Simulation summary

compound	case	method	remark	result
T-phase (P42/nmc) HfO2 (001) film with 2 layers of metal ions and vacuum on both sides	(a, b, c) = (3.6, 3.6, 5.2) Å for indexing, 2:1 F-for-O exchange on both faces, 2 O replaced per face per 25 Å² cell	r²SCAN+rVV10	not checked against measurements; the film left that phase as it relaxed, and what it became depends on the search	mean Bader charge of the cations in cation layer 1, counted inward from the surface and averaged over the two faces 2.77 e
free-standing rutile (P42/mnm) TiO2(110) slab with 4 cation layers	both in-plane lattice parameters strained by -2%, bare faces	r²SCAN+rVV10	not checked against measurements	mean Bader charge of the cations in cation layer 1, counted inward from the surface and averaged over the two faces 2.30 e; mean Bader charge of the cations in cation layer 2, counted inward from the surface and averaged over the two faces 2.33 e
polar o-phase (Pca21) ZrO2 (010) film with 8 layers of metal ions and vacuum on both sides	polar axis [001], F-substituted surfaces, 2 O per 27 Å² on each face exchanged for 2 F apiece	r²SCAN+rVV10	not checked against measurements	mean Bader charge of the cations in cation layer 1, counted inward from the surface and averaged over the two faces 2.78 e; mean Bader charge of the cations in cation layer 2, counted inward from the surface and averaged over the two faces 2.69 e; mean Bader charge of the cations in cation layer 3, counted inward from the surface and averaged over the two faces 2.68 e; mean Bader charge of the cations in cation layer 4, counted inward from the surface and averaged over the two faces 2.68 e
a free-standing (101) film of 6 cation layers cut from rutile (P42/mnm) SnO2	at -2% biaxial strain, bare	r²SCAN+rVV10	not checked against measurements	mean Bader charge of the cations in cation layer 1, counted inward from the surface and averaged over the two faces 2.48 e; mean Bader charge of the cations in cation layer 2, counted inward from the surface and averaged over the two faces 2.61 e; mean Bader charge of the cations in cation layer 3, counted inward from the surface and averaged over the two faces 2.61 e
unsupported (001) nanosheet comprising 4 cationic layers of m-Hf0.5Zr0.5O2 (P21/c)	alternately stacked hafnium and zirconium planes, uncoated	r²SCAN+rVV10	not checked against measurements	mean cation q_Bader (cation layer 1 from the higher-E_vac face) 2.60 e; mean cation q_Bader (cation layer 2 from the higher-E_vac face) 2.66 e; mean cation q_Bader (cation layer 3 from the higher-E_vac face) 2.66 e; mean cation q_Bader (cation layer 4 from the higher-E_vac face) 2.60 e
free-standing rutile (P42/mnm) GeO2(101) slab with 6 cation layers	(2×1) cell, 2 HCl(ads)/46 Å² on each side	r²SCAN+rVV10	not checked against measurements	mean Bader charge of the cations in cation layer 1, counted inward from the surface and averaged over the two faces 2.48 e; mean Bader charge of the cations in cation layer 2, counted inward from the surface and averaged over the two faces 2.59 e; mean Bader charge of the cations in cation layer 3, counted inward from the surface and averaged over the two faces 2.59 e
unsupported (100) nanosheet of 8 cation layers taken from cubic rock-salt ZnO (Fm-3m)	without adsorbed species	r²SCAN+rVV10	not checked against measurements	mean Bader charge of the cations in cation layer 1, counted inward from the surface and averaged over the two faces 1.30 e; mean Bader charge of the cations in cation layer 2, counted inward from the surface and averaged over the two faces 1.31 e; mean Bader charge of the cations in cation layer 3, counted inward from the surface and averaged over the two faces 1.32 e; mean Bader charge of the cations in cation layer 4, counted inward from the surface and averaged over the two faces 1.32 e